According to DFT (PBE), tetragonal Cs2CdCl3F in I4mm, no. 107 (remark: doubtful: the cell and its end members may not have kept one structure) has a Cs2CdCl4–Cs2CdF4 mixing energy (I4/mmm endmembers as reference) of 43.91 meV/atom.